r2SCAN meta-GGA predicts that Ni on an interstitial site at the Frank sessile partial dislocation of interstitial type in elemental silicon (Fd-3m, No. 227) (Burgers vector 1/3⟨111⟩, line along ⟨110⟩, fault plane (111), core structure: 5/7 ring, with every atom fourfold, one defect per 15.4 Å of line) (remark: this method missed its lab check) has a binding energy to the dislocation in charge state 0 (positive = attractive) of 0.79 eV.

r2SCAN meta-GGA gives copper on the gallium sublattice at the As-core 90° Shockley partial dislocation in gallium(III) arsenide (F-43m, No. 216) (Burgers vector 1/6⟨112⟩, line along ⟨110⟩, glide plane (111), core structure: glide set, with the double-period reconstruction, one defect per 16.0 Å of line) (remark: this method missed its lab check in Si; includes the potential of a charged line, which depends on the cell) a binding energy to the dislocation in charge state -2 (positive = attractive) of 1.11 eV.